Calculations on O-site Cl in amorphous Ga-Zn mixed oxide ([Ga]:[Zn] = 1:1) (at an O site with original bond lengths of 1.84 and 1.86 Å (Ga–O) and 1.94 Å (Zn–O)) with HISS (remark: a learned potential made the glass; not checked against measurements; one site in one model; includes a lasting rearrangement of the glass) yield an energy of reaction of ½Cl2 with the oxygen vacancy of charge 0 to give a filled site of charge +1 (Fermi level at the bottom of the conduction band, negative if energetically favourable) of -0.80 eV.